DFT results

We ran DFT-PBEsol on AlB2-type CaSi2 (P6/mmm) (at 10 GPa) and found that its min. optical phonon freq. at Γ (imag. as negative) is 88.67 cm⁻¹.
We ran EAM (force field) on omega-phase Ti and found that its min. optical phonon freq. at Γ (imag. as negative) is -91.57 cm⁻¹.
When S (Cmme, #67) (at 2 GPa) is calculated with rVV10, the min. optical phonon freq. at Γ (imag. as negative) is 96.70 cm⁻¹.
When roquesite (CuInS$_2$) is calculated with PET-MAD-S 1.6 (machine-learned potential), the min. optical phonon freq. at Γ (imag. as negative) is 63.73 cm⁻¹.
When InAsS (P2$_1$/m, #11) (+0.8% uniaxial strain along [100]) is calculated with DFT-PBEsol, the min. optical phonon freq. at Γ (imag. as negative) is 25.25 cm⁻¹.
We ran SevenNet-l3i5 (machine-learned potential) on Sr3InO (Pm-3m) (+2% biaxial strain in the (001) plane) and found that its min. optical phonon freq. at Γ (imag. as negative) is 65.39 cm⁻¹.
We ran DFT-PBEsol on Cu$_4$Zn$_3$Al (I4/mmm, #139) and found that its min. optical phonon freq. at Γ (imag. as negative) is 75.13 cm⁻¹.
We ran DFT-HSE06 on Ag$_2$P$_2$O$_7$ (C2/m, #12) and found that its min. optical phonon freq. at Γ (imag. as negative) is 18.37 cm⁻¹.
When NaSnH (P2$_1$/m, #11) is calculated with MACE-MPA-0 (machine-learned potential), the min. optical phonon freq. at Γ (imag. as negative) is 78.68 cm⁻¹.
When In2ZnGeN4 (Pm) is calculated with MACE-MPA-0 (machine-learned potential), the min. optical phonon freq. at Γ (imag. as negative) is 76.14 cm⁻¹.
When SrCaPt$_2$Ga (Imm2, #44) is calculated with SevenNet-0 (machine-learned potential), the min. optical phonon freq. at Γ (imag. as negative) is 56.11 cm⁻¹.
When ZnGa$_2$Te$_4$ (P$\bar{4}$2m, #111) (on the lattice of ZnAl2Te4) is calculated with DFT-r2SCAN, the min. optical phonon freq. at Γ (imag. as negative) is 58.26 cm⁻¹.
When IrCo$_7$ (Fm$\bar{3}$m, #225) (on the lattice of IrRh7) is calculated with DFT-r2SCAN, the min. optical phonon freq. at Γ (imag. as negative) is 88.14 cm⁻¹.
We ran DFT-r2SCAN on ScInGaN$_3$ (P3m1, #156) (at 3 GPa) and found that its min. optical phonon freq. at Γ (imag. as negative) is 115.2 cm⁻¹, its κ$_l$,avg (300 K) is 7.650 W/m-K, its lattice contribution to the thermal conductivity normal to the c axis at room temperature is 7.917 W/m-K, its c-axis κ$_{lat}$ at room temperature is 7.117 W/m-K and its Tr(κ$_L$)/3 at room temperature with zero isotopic mass variance is 7.670 W/m-K.
We ran DFT-PBEsol on YZrZn2 (Fm-3m) and found that its min. optical phonon freq. at Γ (imag. as negative) is 127.2 cm⁻¹, its electron-phonon interaction constant lambda is 0.595 and its electronic mean free path ℓ at room temperature is 2.026 nm.
We ran DFT-r2SCAN on GeSi4 (I-4m2) (at 1.5 GPa) and found that its min. optical phonon freq. at Γ (imag. as negative) is 88.94 cm⁻¹.